DFT results

Zr4Rh4SbAs3 (P-43m), -1.5% uniaxial strain along [001] / OFR2 / theoretical energy band gap: 1.2 eV